DFT results

At the r2SCAN level, Zn2SnSiAs4 (No. 82) shows a magnetic moment per atom of 0.00 μB per atom.

At the r2SCAN level, CdAlSbSe (No. 160) shows a modulus of rigidity of 24 GPa and a Young's modulus of elasticity of 62 GPa.

At the r2SCAN level, a (11-23)-oriented surface of Zn4TeSe3 (No. 160) shows a surface formation energy of 0.48 J m⁻².

According to r2SCAN, Mo2O3 (No. 167) has a volume per atom of 10.5 Å³/atom.

According to LDA, CeYRh4 (No. 216) (compare: mixture) has a LDA equilibrium volume of 16.87 Å³/atom and a LDA formation energy of -0.686 eV atom⁻¹.

According to HSE06, YAlO3 (No. 62) has a B (HSE06) of 210.1 GPa, a shear modulus calculated with the HSE06 hybrid functional of 125 GPa and a HSE06 Young's modulus of 314 GPa. Measurements on YAlO3 (Pnma) find a bulk modulus of 192 GPa (GdFeO3-type perovskite, isothermal, from high-pressure compression).

At the r²SCAN+U+rVV10 level, the (110) surface of Sr2Cu2O5 (Pna21) shows a surface formation energy of 0.89 J m⁻².

At the r2SCAN level, Mn3Al (No. 139) shows a modulus of rigidity of 71 GPa and a Young's modulus of elasticity of 173 GPa.

According to diffusion Monte Carlo on cohesion (with LDA's fixed nodes), Al9Si2O16(BO3) (No. 8) has a DMC cohesive energy of 6.48 eV atom⁻¹.

At the diffusion Monte Carlo on cohesion (with LDA's fixed nodes, against r²SCAN+rVV10) level, Li2CaSiSe4 (I-42m) shows a DMC correction to the cohesive energy of -0.08 eV atom⁻¹.

At the G₀W₀@r²SCAN (with r²SCAN's spin-orbit coupling added) level, P2Se3 (No. 12) shows a calculated lowest direct G₀W₀ quasiparticle gap including SOC of 0.75 eV and a calculated minimum direct gap minus fundamental gap from G0W0 with spin-orbit coupling of 0.22 eV.

At the PBEsol+DMFT at 600 K with a fixed double counting, paramagnetic level, HfFeAl (No. 63) (double counting: fixed, bands: pbesol, kelvin: 600) shows a DMFT-calculated electronic gap of the paramagnet of 0.0 eV, a DMFT mass enhancement of 2.10, a γ per formula unit (DMFT) of 22.0 mJ/(mol K²), a local magnetic moment at long times in dynamical mean-field theory of 0.98 μ_B and a maximum instantaneous local moment along a single axis (DMFT) of 2.02 μ_B.